At the DFT (r2SCAN) level, Cu₂NiSi (P2₁/m) shows a B_0 of 187 GPa.